the Sn2InNi2(100) surface in No. 59 (8.8 Å slab) was studied in TM, where its mean density of states in a window of roughly ±0.2 eV centred on EF equals 0.460 states/eV per atom.
the WTa2(001) surface in No. 139 (14.6 Å slab) was studied in r2SCAN+SOC, where its mean density of states in a window of roughly ±0.2 eV centred on EF equals 0.734 states/eV per atom.
Within HSE12s, the BiSc3Te2(001) surface in No. 71 (18.6 Å slab) is found to have a mean density of states in a window of roughly ±0.2 eV centred on EF of 0.616 states/eV per atom.
A thin film exposing the (110) face of Pd2ScY (~7 Å thick, outermost Pd replaced by Ni) was studied in r²SCAN, where its mean density of states in a window of roughly ±0.2 eV centred on EF equals 0.624 states/eV per atom.
Within vdW-DF3-opt1, the (110) surface of Sr3CaZn2 in P4/mmm (5.5 Å film) (remark: doubtful) is found to have a mean density of states in a window of roughly ±0.2 eV centred on EF of 0.943 states/eV per atom.
Within PBEsol+D3(BJ), the selenium(010) surface in No. 63 (7.8 Å slab) (remark: doubtful) is found to have a mean density of states in a window of roughly ±0.2 eV centred on EF of 0.519 states/eV per atom.
the Au2RhNb2(110) surface in No. 71 (9.3 Å slab) was studied in WC, where its mean density of states in a window of roughly ±0.2 eV centred on EF equals 0.857 states/eV per atom.
Within HSE12, the AlZn4La5(101) surface in No. 123 (10.9 Å slab) is found to have a mean density of states in a window of roughly ±0.2 eV centred on EF of 0.601 states/eV per atom.
the AlPtCoIr(110) surface in No. 99 (3.9 Å slab) was studied in HSE, where its mean density of states in a window of roughly ±0.2 eV centred on EF equals 0.346 states/eV per atom and its largest atomic spin magnetic moment equals 2.233 Bohr magnetons.
Within SCAN+rVV10, Rh3Pu in No. 221 is found to have a mean density of states in a window of roughly ±0.2 eV centred on EF of 4.552 states/eV per atom and an average Fermi velocity of 0.889 10⁵ m/s.
Within r2SCAN+D3(BJ)-ATM, the (010) surface of La6CO5 in C2/m (10.9 Å film) is found to have a mean density of states in a window of roughly ±0.2 eV centred on EF of 0.601 states/eV per atom.
Within r²SCAN, the Au4RuSc5(101) surface in No. 123 (12.9 Å slab) (remark: doubtful) is found to have a mean density of states in a window of roughly ±0.2 eV centred on EF of 0.724 states/eV per atom.